First-principles data

| crystal | case | method | remark | Rice-Wang change in the work of separation per solute atom (negative if embrittling) (solute at its most stable site on either fracture surface) [eV] |
|---|---|---|---|---|
| Co at the Σ5 (210)[001] symmetric tilt grain boundary in fcc Cu | one solute atom per 0.86 nm² | RPBE | only its sign in r2SCAN was checked against measurements | -0.14 |
| Ta at the Σ9 (114)[1-10] symmetric tilt grain boundary in bcc Mo | one solute atom per 0.84 nm² | DFT (PBEsol) | only its sign in r2SCAN was checked against measurements | 0.45 |